r2SCAN+rVV10 predicts that the band of the symmetric C-H stretch of CH3 bonded to O (one mode per cell) at the reacting site before the step OMe* → H2C=O* + H* (earlier: OMe is adsorbed alone) on Mo(110) with no preadsorbed species (cell area 1.1 nm²) (remark: not checked against measurements) has an IR intensity per cell from the dynamic dipole normal to the surface of 18 km/mol.
rev-vdW-DF2 predicts that the band of the antisymmetric deformation of CH3 bonded to N (4 modes per cell) at the reacting site after the step SiMe3(NMe2) → SiMe3* + NMe2* on dehydroxylated α-quartz SiO<sub>2</sub>(0001) with a siloxane-bridge termination (cell area 1.4 nm²) (remark: not checked against measurements; the product may have lower forms) has an IR intensity per cell from the dynamic dipole normal to the surface of 9.7 km/mol.